At the r2SCAN+rVV10 level, a surface Cu atom (bonded to 9 Cu, and to W of the adsorbate; 0.1 Å below the adsorbate-free surface's top heavy atom; one of 2 alike) beside the adsorbed product of the step W(CO)5* → W(CO)4* + CO* (earlier: W(CO)6 dissociates at its bond to CO) on bare Cu(111) surface (coverage 1.14 per nm²) (remark: the product may have lower forms) shows a shortest bond length Cu-Cu of 2.44 Å, a longest bond length Cu-Cu of 2.67 Å and a bond length Cu-W (to the adsorbate) of 2.63 Å.